Calculated properties

Q: What does TM give for Cs2PbSeSO8 (R3m)?
A: The harmonic mean of the directional hole effective masses is 3.213 m_e.

Task: estimate the WC result for CSi3 (P3m1).
Answer: formation energy 0.28 eV/atom

Task: estimate the AM05 result for SrZrF6 (Fm-3m).
Answer: average high-frequency dielectric constant 1.905, static refractive index n(0) averaged over directions 1.380 and extraordinary minus ordinary refractive index 0.000

Q: What does DFT (r2SCAN) give for Cs2Li2SeTe (P4mm)?
A: The calculated direct gap E_g,dir is 2.706 eV.

Task: estimate the DFT-PBEsol result for Cd3HgS3Se (P3m1).
Answer: Debye temperature from elastic constants 191.1 K

Q: What does DFT (r2SCAN) give for Nb2GaAl3 (R-3m) (remark: without LO-TO splitting)?
A: The highest phonon wavenumber at q = 0 (without LO–TO splitting) is 542 1/cm.

Q: What does hybrid DFT (HSE06) give for ZnLaYAl (F-43m)?
A: The lowest zone-center optical phonon frequency (negative if imaginary) is 110.8 1/cm.

Task: estimate the DFT-PBEsol result for GaAl3As2BiSb (Cm).
Answer: calculated band gap 0.00 eV

Q: What does hybrid DFT (HSE06) give for NaAgLiSb (P63mc) (+1% biaxial strain in the (0001) plane)?
A: The calculated band gap is 0.39 eV.

Q: What does MACE-MPA-0 (machine-learned potential) give for LiTlZrF6 (P312) ((0001) plane strained biaxially by -1.5%)?
A: The volume per atom is 18.0 Å^3/atom.

Task: estimate the hybrid DFT (HSE06) result for Ca2SnO4 (Pbam) ((001) plane strained biaxially by -3%) (remark: without LO-TO splitting).
Answer: highest phonon wavenumber at q = 0 (without LO–TO splitting) 663 1/cm

Task: estimate the DFT (r2SCAN) result for Cu2HgBr3I (P1).
Answer: CBM effective mass 0.24 m_e

Task: estimate the PET-OMat-S (machine-learned potential) result for VNb4 (C2/m) (remark: without LO-TO splitting).
Answer: highest phonon wavenumber at q = 0 (without LO–TO splitting) 197 1/cm

Task: estimate the r2SCAN+D3(BJ) result for RbKZnO2 (I4mm).
Answer: static relative permittivity 6.3

Q: What does DFT (r2SCAN) give for Sc2Hf2O5Se2 (I4/mmm) (remark: without LO-TO splitting)?
A: The highest phonon wavenumber at q = 0 (without LO–TO splitting) is 855 1/cm.

Task: estimate the LAK result for TiNbSi4 (P-1).
Answer: average DOS within approximately ±0.4 eV of the Fermi level 0.382 states/eV per atom

Q: What does DFT (r2SCAN) give for Rb2AcYTe4 (P2/m)?
A: The average high-frequency dielectric constant is 5.357 and the static refractive index n(0) averaged over directions is 2.314.

Q: What does mBEEF give for Pd8TeS (P-4)?
A: The average DOS within approximately ±0.4 eV of the Fermi level is 0.502 states/eV per atom.

Q: What does rev-vdW-DF2 give for CuAu2AgIn (P3m1)?
A: The average DOS within approximately ±0.2 eV of the Fermi level is 0.296 states/eV per atom.

Task: estimate the hybrid DFT (HSE06) result for ScCo2Sn (Fm-3m).
Answer: calculated band gap 0.00 eV

Task: estimate the r2SCAN+D3(BJ)+SOC result for TaNb2C2 (R-3m).
Answer: formation energy -0.70 eV/atom

Task: estimate the hybrid DFT (HSE06) result for NiAsSe (Pmn21).
Answer: bulk elastic modulus 112 GPa

Q: What does DFT (LDA) give for CuCdAs (P63mc)?
A: The average DOS within approximately ±0.2 eV of the Fermi level is 0.152 states/eV per atom.

Task: estimate the rVV10 result for ZrSnTe4 (P2/m).
Answer: lowest zone-center optical phonon frequency (negative if imaginary) 29.23 1/cm

Task: estimate the PBEsol+DMFT result for Ta2CrRuN2 (P4mm).
Answer: highest long-lived on-site d-electron moment in the paramagnetic (PM) phase 1.071 Bohr magnetons, maximum instantaneous local moment of a d shell 2.198 Bohr magnetons and quasi-particle mass in units of the bare band mass 1.752

Q: What does DD-r2SCANH give for LN-type ZnSnO3 (under uniaxial strain of +1.5% in the [1-100] direction)?
A: The calculated direct gap E_g,dir is 4.052 eV.
In the lab, unstrained ZnSnO3 (R3c) shows a band gap of 3.4 eV.

Task: estimate the DFT (r2SCAN) result for Ni2AuIn (P4/mmm).
Answer: lowest zone-center optical phonon frequency (negative if imaginary) 99.25 1/cm

Q: What does MS-B86bl give for FeCuS (P4/nmm)?
A: The formation energy is 0.07 eV/atom.

Q: What does DFT (r2SCAN) give for LaScPd2 (P4/mmm) (remark: doubtful)?
A: The c-axis lattice parameter is 7.290 Å.

Task: estimate the DFT-PBEsol result for Ba2Au3Si (Pmm2).
Answer: polycrystalline longitudinal elastic wave velocity v_l 2.978 km s⁻¹, transverse acoustic velocity v_T in polycrystalline form 1.460 km s⁻¹ and Debye temperature from elastic constants 163.4 K

Task: estimate the AM05 result for Al2AsSb (P3m1) (at 1.5 GPa).
Answer: volume per atom 25.5 Å^3/atom

Task: estimate the hybrid DFT (HSE06) result for CdAs2 (P-3m1).
Answer: average DOS within approximately ±0.4 eV of the Fermi level 0.292 states/eV per atom